Simulation summary

O interstitial in amorphous In-Ga-Zn-O (In:Ga:Zn = 10:1:1) by DFT (r2SCAN) (remark: a learned potential made the glass; not checked against measurements, and a related check on crystals missed) => spread (1σ) of the 0/-2 defect transition level over sites 0.19 eV
an O vacancy holding one H in amorphous In-Ta oxide (In:Ta = 5:1) by HISS (remark: a learned potential made the glass; not checked against measurements; single trapped electrons weren't searched, and may be lower in hybrids; at some sites another trap is over 1 eV lower) => spread (1σ) of the +1/-1 defect transition level over sites 0.16 eV, SD of the (+1/-1) CTL over sites, with any downhill hop taken in both charge states 0.26 eV